Computed values

When p-type carriers in Sr2SnS3 in #71 is calculated with r²SCAN + SOC, the Seebeck coefficient S at T = 600 K and doping concentration 1e+18 cm⁻³ is 686 uV/K, the Seebeck coefficient S at T = 600 K and doping concentration 1e+19 cm⁻³ is 488 uV/K, the Seebeck coefficient S at T = 600 K and doping concentration 1e+20 cm⁻³ is 290 uV/K and the Seebeck coefficient S at T = 600 K and doping concentration 1e+21 cm⁻³ is 90 uV/K. We ran HSE06 + SOC on holes in CdZn4S5 in P3m1 and found that its Seebeck coefficient S at T = 600 K and doping concentration 1e+18 cm⁻³ is 579 uV/K, its Seebeck coefficient S at T = 600 K and doping concentration 1e+19 cm⁻³ is 382 uV/K, its Seebeck coefficient S at T = 600 K and doping concentration 1e+20 cm⁻³ is 190 uV/K and its Seebeck coefficient S at T = 600 K and doping concentration 1e+21 cm⁻³ is 63 uV/K. When p-type carriers in LiGaO2 in #33 is calculated with HSE06 + SOC, the Seebeck coefficient S at T = 600 K and doping concentration 1e+18 cm⁻³ is 736 uV/K, the Seebeck coefficient S at T = 600 K and doping concentration 1e+19 cm⁻³ is 538 uV/K, the Seebeck coefficient S at T = 600 K and doping concentration 1e+20 cm⁻³ is 344 uV/K and the Seebeck coefficient S at T = 600 K and doping concentration 1e+21 cm⁻³ is 177 uV/K. We ran HSE06 + SOC on negative charge carriers (e⁻) in WC-type NbN and found that its Seebeck coefficient S at T = 600 K and doping concentration 1e+18 cm⁻³ is 25 uV/K, its Seebeck coefficient S at T = 600 K and doping concentration 1e+19 cm⁻³ is 23 uV/K, its Seebeck coefficient S at T = 600 K and doping concentration 1e+20 cm⁻³ is 4 uV/K and its Seebeck coefficient S at T = 600 K and doping concentration 1e+21 cm⁻³ is -43 uV/K. When negative charge carriers (e⁻) in SrGeO3 in #15 is calculated with HSE06 + SOC, the Seebeck coefficient S at T = 600 K and doping concentration 1e+18 cm⁻³ is -472 uV/K, the Seebeck coefficient S at T = 600 K and doping concentration 1e+19 cm⁻³ is -277 uV/K and the Seebeck coefficient S at T = 600 K and doping concentration 1e+20 cm⁻³ is -109 uV/K. We ran HSE06 + SOC on p-type carriers in LuBi3O6 in #148 and found that its Seebeck coefficient S at T = 600 K and doping concentration 1e+18 cm⁻³ is 733 uV/K, its Seebeck coefficient S at T = 600 K and doping concentration 1e+19 cm⁻³ is 535 uV/K, its Seebeck coefficient S at T = 600 K and doping concentration 1e+20 cm⁻³ is 337 uV/K and its Seebeck coefficient S at T = 600 K and doping concentration 1e+21 cm⁻³ is 144 uV/K. We ran r²SCAN + SOC on holes in LiGaS2 in Pna21 and found that its Seebeck coefficient S at T = 600 K and doping concentration 1e+18 cm⁻³ is 664 uV/K, its Seebeck coefficient S at T = 600 K and doping concentration 1e+19 cm⁻³ is 467 uV/K, its Seebeck coefficient S at T = 600 K and doping concentration 1e+20 cm⁻³ is 277 uV/K and its Seebeck coefficient S at T = 600 K and doping concentration 1e+21 cm⁻³ is 121 uV/K. We ran HSE06 + SOC on p-type carriers in Bi3TaO7 in #2 and found that its Seebeck coefficient S at T = 600 K and doping concentration 1e+18 cm⁻³ is 695 uV/K, its Seebeck coefficient S at T = 600 K and doping concentration 1e+19 cm⁻³ is 497 uV/K, its Seebeck coefficient S at T = 600 K and doping concentration 1e+20 cm⁻³ is 301 uV/K and its Seebeck coefficient S at T = 600 K and doping concentration 1e+21 cm⁻³ is 114 uV/K. When p-type carriers in YbCuSb in #194 is calculated with r²SCAN + SOC (remark: The undoped crystal's own electrons and holes change the coefficient by 10 μV/K or more up to 10²¹ per cm³ at 300 K, up to 10²¹ at 600 K and up to 10²¹ at 900 K, and the second set's often at heavier doping and lower temperature too. Those values, of which some even have their sign reversed, hang on the overlap, and on giving electrons and holes the same relaxation time. r2SCAN can close a real gap), the Seebeck coefficient S at T = 600 K and doping concentration 1e+18 cm⁻³ is -71 uV/K, the Seebeck coefficient S at T = 600 K and doping concentration 1e+19 cm⁻³ is -71 uV/K, the Seebeck coefficient S at T = 600 K and doping concentration 1e+20 cm⁻³ is -71 uV/K and the Seebeck coefficient S at T = 600 K and doping concentration 1e+21 cm⁻³ is -76 uV/K. We ran r²SCAN + SOC on p-type carriers in HgAs2 in #164 (remark: The undoped crystal's own electrons and holes change the coefficient by 10 μV/K or more up to 10¹⁸ per cm³ at 300 K, up to 10¹⁹ at 600 K and up to 10²⁰ at 900 K, and the second set's often at heavier doping and lower temperature too. Those values, of which some even have their sign reversed, hang on the gap, and on giving electrons and holes the same relaxation time. r2SCAN usually makes a gap too narrow. HSE06 gives these bands a gap of 0.26 eV) and found that its Seebeck coefficient S at T = 600 K and doping concentration 1e+18 cm⁻³ is -51 uV/K, its Seebeck coefficient S at T = 600 K and doping concentration 1e+19 cm⁻³ is 91 uV/K, its Seebeck coefficient S at T = 600 K and doping concentration 1e+20 cm⁻³ is 155 uV/K and its Seebeck coefficient S at T = 600 K and doping concentration 1e+21 cm⁻³ is 39 uV/K. We ran r²SCAN + SOC on p-type carriers in AgInTeS4 in #74 (remark: The undoped crystal's own electrons and holes change the coefficient by 10 μV/K or more up to 10¹⁸ per cm³ at 600 K and up to 10¹⁹ at 900 K, and the second set's often at heavier doping and lower temperature too. Those values, of which some even have their sign reversed, hang on the gap, and on giving electrons and holes the same relaxation time. r2SCAN usually makes a gap too narrow. HSE06 gives these bands a gap of 1.16 eV) and found that its Seebeck coefficient S at T = 600 K and doping concentration 1e+18 cm⁻³ is 723 uV/K, its Seebeck coefficient S at T = 600 K and doping concentration 1e+19 cm⁻³ is 569 uV/K, its Seebeck coefficient S at T = 600 K and doping concentration 1e+20 cm⁻³ is 371 uV/K and its Seebeck coefficient S at T = 600 K and doping concentration 1e+21 cm⁻³ is 174 uV/K. When negative charge carriers (e⁻) in Sr2MgP2 in #36 is calculated with HSE06 + SOC, the Seebeck coefficient S at T = 600 K and doping concentration 1e+18 cm⁻³ is -495 uV/K, the Seebeck coefficient S at T = 600 K and doping concentration 1e+19 cm⁻³ is -300 uV/K, the Seebeck coefficient S at T = 600 K and doping concentration 1e+20 cm⁻³ is -133 uV/K and the Seebeck coefficient S at T = 600 K and doping concentration 1e+21 cm⁻³ is -64 uV/K. We ran DFT-HSE06 on p-type carriers in Ba2NdNbO6 in #225 and found that its Seebeck coefficient S at T = 600 K and doping concentration 1e+18 cm⁻³ is 832 uV/K, its Seebeck coefficient S at T = 600 K and doping concentration 1e+19 cm⁻³ is 634 uV/K, its Seebeck coefficient S at T = 600 K and doping concentration 1e+20 cm⁻³ is 435 uV/K and its Seebeck coefficient S at T = 600 K and doping concentration 1e+21 cm⁻³ is 240 uV/K. We ran HSE06 + SOC on p-type carriers in CsCuS4 in #19 (remark: The holes are so heavy that they may hop rather than move in bands, which the calculation assumes) and found that its Seebeck coefficient S at T = 600 K and doping concentration 1e+18 cm⁻³ is 803 uV/K, its Seebeck coefficient S at T = 600 K and doping concentration 1e+19 cm⁻³ is 605 uV/K, its Seebeck coefficient S at T = 600 K and doping concentration 1e+20 cm⁻³ is 407 uV/K and its Seebeck coefficient S at T = 600 K and doping concentration 1e+21 cm⁻³ is 212 uV/K. We ran r²SCAN + SOC on negative charge carriers (e⁻) in Ba3Mg2Cu2Sb4 in #164 (remark: The undoped crystal's own electrons and holes change the coefficient by 10 μV/K or more up to 10¹⁸ per cm³ at 300 K, up to 10¹⁹ at 600 K and up to 10²⁰ at 900 K, and the second set's often at heavier doping and lower temperature too. Those values, of which some even have their sign reversed, hang on the gap, and on giving electrons and holes the same relaxation time. r2SCAN usually makes a gap too narrow. HSE06 gives these bands a gap of 0.56 eV) and found that its Seebeck coefficient S at T = 600 K and doping concentration 1e+18 cm⁻³ is 55 uV/K, its Seebeck coefficient S at T = 600 K and doping concentration 1e+19 cm⁻³ is -293 uV/K, its Seebeck coefficient S at T = 600 K and doping concentration 1e+20 cm⁻³ is -280 uV/K and its Seebeck coefficient S at T = 600 K and doping concentration 1e+21 cm⁻³ is -112 uV/K. We ran r²SCAN + SOC on negative charge carriers (e⁻) in TlMo3Te3 in #176 (remark: The undoped crystal's own electrons and holes change the coefficient by 10 μV/K or more up to 10²⁰ per cm³ at 300 K, up to 10²¹ at 600 K and up to 10²¹ at 900 K, and the second set's often at heavier doping and lower temperature too. Those values, of which some even have their sign reversed, hang on the overlap, and on giving electrons and holes the same relaxation time. r2SCAN can close a real gap. HSE06 gives these bands no gap) and found that its Seebeck coefficient S at T = 600 K and doping concentration 1e+18 cm⁻³ is 7 uV/K, its Seebeck coefficient S at T = 600 K and doping concentration 1e+19 cm⁻³ is 6 uV/K, its Seebeck coefficient S at T = 600 K and doping concentration 1e+20 cm⁻³ is 1 uV/K and its Seebeck coefficient S at T = 600 K and doping concentration 1e+21 cm⁻³ is -18 uV/K.